Q: What does r2SCAN on HSE06 geometries give for a C interstitial defect in Si (charge -1, spin 1/2, about Cs symmetry, nucleus: Si with 4 Si at 2.37 to 2.44 Å, 3.36 Å from the atom with the most spin)?
A: The Voronoi spin population of the atom is 0.036 electrons.